crystal, space group, case, method, remark, result, measured
BAlSb2, P3m1, -, RPBE+SOC, -, density of states within about 0.4 eV of the Fermi energy 0.121 states/eV per atom, -
S2Sn, -, "isolated sheet, parallel-stacked bilayer, S on top of Sn", HSE06, -, calculated band gap 2.18 eV, -
S2Zr, -, "isolated sheet, bilayer, parallel stacking, S over S", LDA, -, binding energy per unit area between the two layers 0.110 J m⁻², -
La6LuSc, "Pmm2, no. 25", (3+3) SL, MACE-MPA-0 (machine-learned potential), -, atomic volume 34.4 A^3/atom, -
SnSeTe, -, "sheet, two layers, parallel, Te over Se", LDA (VWN), -, density of states within about 0.2 eV of the Fermi energy 0.439 states/eV per atom, -
HfTiO4, Pmma, 2 + 2 superlattice, PBE, -, crystal density 6.213 g/cm³; mean distance to the closest neighbouring atom 1.994 Å; cell length a 3.917 Å; length of lattice vector b 3.900 Å; lattice parameter c 10.16 Å; average distance from Ti to its 6 nearest neighbors 1.986 Å, HfTiO4 (Pbcn): density = 7.21 g/cm³
GaS, -, isolated sheet, HSE06+D3(BJ), -, calculated Eg (direct) 3.716 eV, -
MoNi3, "Pmmn, no. 59", -, PW91, -, density of states within about 0.4 eV of the Fermi energy 0.849 states/eV per atom, -
Al2As2GaSb2Ti, "P-4m2, no. 115", (2+2) SL, PET-OMat-S (machine-learned potential), -, shear modulus (VRH average) 18.88 GPa; VRH-averaged elastic modulus E 50.74 GPa; elastic constant C11 91.00 GPa; elastic constant C12 28.07 GPa; elastic constant C13 44.49 GPa; elastic constant C33 71.36 GPa, -
Se2SnZn, -, "isolated sheet, double layer, interlayer rotation 180°, Se–Se eclipsed across the interface", LDA, -, calculated band gap 0.60 eV, -
ordered ZnAl0.5In0.5PS, "R3m, no. 160", (1+1) SL, BLYP, -, calculated band gap 0.89 eV, -
InGaTe2, -, "sheet, two layers, turned 180°, Te over a hollow", PBE+D3(BJ), doubtful, EA 4.03 eV, -
Al2SbAs, P-4m2, 3 + 3 superlattice, PBE, -, electron band mass 0.17 m_0, -
CoNiTa4, "P4/mmm, no. 123", (1+1) SL, PBEsol, -, net magnetization 0.17 μB/atom, -
ordered HfNI0.5Br0.5, -, "isolated sheet, bilayer, 180° twist, I on top of Hf", PBE+D3(BJ), -, binding energy per unit area between the two layers 0.328 J m⁻², -
ordered Si0.5Ge0.5, "I-4m2, no. 119", (3+3) SL, PBE, -, crystal density 3.783 g/cm³; mean distance to the closest neighbouring atom 2.418 Å; cell length a 3.978 Å; lattice parameter c 16.76 Å; average distance from Si to its 4 nearest neighbors 2.406 Å; average distance from Ge to its 4 nearest neighbors 2.455 Å, -
ZrTiMo2N4, Pmm2, 2 + 2 superlattice, PBE, -, density of states within about 0.4 eV of the Fermi energy 0.520 states/eV per atom, -
AlAsGaN, "P3m1, no. 156", -, MACE-MPA-0 (machine-learned potential), -, formation energy from the elements -0.48 eV per atom, -
Se8Sn2WZr, "C2/m, no. 12", -, PET-OMat-S (machine-learned potential), -, atomic volume 27.5 A^3/atom, -
Se4SnZr, "P3m1, no. 156", -, r²SCAN, doubtful, reciprocal of the direction-averaged inverse hole effective mass 0.525 m_0, -
HfS8SiTi2, "Pmmm, no. 47", (1+1) SL, PBEsol, -, atomic volume 19.3 A^3/atom, -
S3SnTeZr, "P21, no. 4", (4+4) SL, PBE0@PBE, -, calculated band gap 3.06 eV, -
ordered Ta0.5Nb0.5As0.5P0.5, "Pmm2, no. 25", (2+2) SL, RPBE, -, density of states within about 0.4 eV of the Fermi energy 0.263 states/eV per atom, -
Bi3La2SbY2, "P4/mmm, no. 123", (1+1) SL, PET-OMAD-S+D3(BJ) (machine-learned potential), -, atomic volume 31.3 A^3/atom, -
Se2Ti, -, "isolated sheet, bilayer, 180° twist, Se on top of Ti", LDA, -, work function Φ 5.59 eV, -
ordered Mo0.5W0.5O3, "P4mm, no. 99", (1+1) SL, PBEsol, -, atomic volume 13.9 A^3/atom, -
α-Ti, P63/mmc, -, r²SCAN, -, density of states within about 0.4 eV of the Fermi energy 1.064 states/eV per atom, -
C2SiV, "P63mc, no. 186", -, PET-MAD-S 1.6 (machine-learned potential), -, shear modulus (VRH average) 91.43 GPa; VRH-averaged elastic modulus E 240.7 GPa; elastic constant C11 366.8 GPa; elastic constant C12 108.4 GPa; elastic constant C13 174.0 GPa; elastic constant C33 317.7 GPa, -
ordered In0.5Al0.25Ga0.25As0.5P0.5, "Pmm2, no. 25", (1+1) SL, PBEsol, -, reciprocal of the direction-averaged inverse hole effective mass 0.127 m_0, -
BiSbS3, -, "sheet, two layers, turned 180°, S over S", revPBE+D3(BJ), doubtful, EA 5.16 eV, -
NbPdSi3Ti2V, "Pmm2, no. 25", (1+1) SL, optB86b-vdW, -, density of states within about 0.4 eV of the Fermi energy 0.681 states/eV per atom, -
ordered Al0.5Ga0.5Sb0.25As0.75, "P3m1, no. 156", (2+2) SL, PET-MAD-S 1.6 (machine-learned potential), -, shear modulus (VRH average) 37.04 GPa; VRH-averaged elastic modulus E 92.85 GPa; elastic constant C11 115.4 GPa; elastic constant C12 42.16 GPa; elastic constant C13 27.92 GPa; elastic constant C33 138.5 GPa, -